[DFT-PBEsol] α-titanium(112̄0) surface [P6₃/mmc, #194], film thickness 7.3 Å (remark: doubtful: it includes the strain energy of another functional's geometry): specific surface energy = 2.27 J/m²; vs experiment: Ti (P63/mmc): mean surface energy = 1.7 J/m²